InGaZnO4 (amorphous, low density, 4.75 g/cm³), H atom (neighbours Ga at 1.59 Å (which has 3 O); nearest O at 2.72 and 2.75 Å) at an O vacancy holding one H (charge -1; as H on metal; the missing O was bonded to 2 In, 1 Ga and 1 Zn; nearest metals Ga at 1.7 Å, Zn at 2.6 Å, In at 2.6 Å, In at 3.0 Å and Zn at 3.4 Å); LAK on r2SCAN geometries (remark: such values missed their lab check, which had only other elements; a learned potential made the glass; it may ionize in a larger cell; metals trap two of the electrons, and in HSE06 such forms are almost never as stable as charge +1; includes a lasting rearrangement of the glass); nuclear quadrupole coupling constant C_Q of ²H: 0.073 MHz; ηQ: 0.07